## CH3Br on the Mo/Si-terminated (110) surface of tetragonal MoSi2
rev-vdW-DF2 results
zero-point energy change on adsorption: 0.02 eV
net Bader charge on the adsorbate: 0.00 e
work function change on adsorption (one adsorbate per 1.25 nm²): -0.54 eV
highest harmonic wavenumber of the adsorbate: 3102 cm-1

## AlCl on Al/Ru-terminated RuAl(110)
rev-vdW-DF2 results
zero-point energy change on adsorption: 0.05 eV
net Bader charge on the adsorbate: 0.88 e
work function change on adsorption (one adsorbate per 1.01 nm²): 0.46 eV
highest harmonic wavenumber of the adsorbate: 554 cm-1

## CH2CCHCCH adsorbed on Al/Cu-terminated η2-CuAl(001) (axes b < c < a)
rev-vdW-DF2 results
zero-point energy change on adsorption: 0.05 eV
net Bader charge on the adsorbate: -2.63 e
work function change on adsorption (one adsorbate per 1.23 nm²): 0.37 eV
highest harmonic wavenumber of the adsorbate: 2957 cm-1

## iPr-dad adsorbed on Al-terminated NiAl(100), iPr-dad: 1,4-diisopropyl-1,4-diazabutadiene
rev-vdW-DF2 results
zero-point energy change on adsorption: -0.02 eV
net Bader charge on the adsorbate: -3.06 e
work function change on adsorption (one adsorbate per 1.49 nm²): -0.60 eV
highest harmonic wavenumber of the adsorbate: 3009 cm-1

## [CH3][N]1[SiH]2[N]([CH3])[C]12[CH3] adsorbed on Ni(111)
rev-vdW-DF2 results
remark: some starts fell apart, so it may be short-lived
zero-point energy change on adsorption: 0.02 eV
net Bader charge on the adsorbate: 0.58 e
work function change on adsorption (one adsorbate per 0.85 nm²): -2.31 eV
highest harmonic wavenumber of the adsorbate: 3050 cm-1